- GeC in P$\bar{4}$m2, on the lattice of SiC: GGA-PBEsol density of electronic states g(E) within roughly 0.2 eV on either side of the Fermi level 0.299 states/eV per atom
- Fe5Al3 in Im-3m, +2% biaxial strain in the (001) plane, other dimensions held: GGA-PBEsol density of electronic states g(E) within roughly 0.2 eV on either side of the Fermi level 1.070 states/eV per atom, spin polarization P close to the Fermi level -40.83 %, largest atomic spin magnetic moment 2.198 μB, MAE (positive for easy axis) 0.009 meV atom⁻¹, magneto-crystalline anisotropy energy (MAE) per volume (positive values favour an easy axis) 0.128 MJ/m³, atomic orbital magnetic moment (most magnetic element) 0.035 μB
- Co$_2$WGe$_2$ in I4/mmm: MVS density of electronic states g(E) within roughly 0.2 eV on either side of the Fermi level 0.843 states/eV per atom
- VMoPd8 in P4/m: AM05 density of electronic states g(E) within roughly 0.2 eV on either side of the Fermi level 0.928 states/eV per atom